First-principles data

With r²SCAN, we obtain for YSc4N5 (R-3m) (-2% uniaxial strain along [1-100]) a lattice constant a of 3.201 Å, a lattice constant c of 39.90 Å, a density of 4.710 g/cm³, a mean distance to the nearest neighbour of 2.256 Å, a shortest distance from Sc to its first shell of neighbours of 2.245 Å and a longest distance from Sc to its first shell of neighbours of 2.280 Å.